DFT results

crystal	space group	method	energy difference E(Cmcm) − E(this phase) [eV per atom]	energy difference E(C2/c) − E(this phase) [eV per atom]
Ti₃O₅	C2/m	rev-vdW-DF2	0.026	0.009